## low-density amorphous InGaZnO4 (5.24 g/cm³), Ga atom (bonded to 4 O; 3.38 Å from the defect) at interstitial H (charge +1; as a hydroxyl; nearest metals In at 2.8 Å, Zn at 2.9 Å, In at 3.0 Å, Zn at 3.0 Å and In at 3.1 Å)
LAK on r2SCAN geometries results
remark: such values missed their lab check; a learned potential made the glass; includes a lasting rearrangement of the glass
quadrupole coupling C_Q of ⁷¹Ga: 17.5 MHz